{"formula": "Ge3≡Ge• dangling bond near the HfO2/Ge(001) interface", "case": "0.6 Å into the Ge from interface 1, the upper (001) face of Ge against HfO2, total charge 0, reaction: Ge-H → H in one of that atom's back bonds", "xc": "r2SCAN meta-GGA", "remark": "one path at one site in one model; the bonds that change differ from those named; the reactants have a lower arrangement; only H's modes are counted; not checked against measurements", "zero-point energy of the transition state minus that of the reactant state, with hydrogen [eV]": -0.088, "forward-barrier shift from zero-point motion with deuterium [eV]": -0.062, "zero-point energy correction to the reverse barrier for hydrogen [eV]": -0.064, "ZPE correction to the reverse activation energy (D) [eV]": -0.045, "zero-point vibrational energy (ZPVE) correction to the energy of reaction, with H [eV]": -0.024, "change in reaction energy due to zero-point energy, deuterated [eV]": -0.017}